DFT results

crystal, system, theory, remark, orders of magnitude by which uptake on Ru(0001) is faster than on Al2O3 at 150 °C, orders of magnitude by which uptake on Ru(0001) is faster than on Al2O3 at 250 °C, orders of magnitude by which uptake on Ru(0001) is faster than on Al2O3 at 350 °C
clean Ru(0001) vs. amorphous Al2O3 with 7.2 OH/nm², "initial uptake of bis(ethylcyclopentadienyl)ruthenium after the inhibitor butanal (100 Pa; a full layer wherever it stays), precursor partial pressure 10 Pa", transition-state theory on rev-vdW-DF2//r²SCAN+rVV10 (no better than guessing on published processes), "this method missed its lab check on sticking probabilities; first steps on ideal surfaces, not a film's selectivity; one patch of a glass that a learned potential made; the slab has a lower form; this approach missed its lab check on selectivity; uptake on Al2O3 is rough; uptake on Ru(0001) is rough", 4.2, 3.5, 3.1